{"formula": "WPtNi", "sg": "I4mm", "case": "(100) surface, 4.1 Å thick layer", "xc": "r2SCAN meta-GGA", "work function [eV]": 4.66}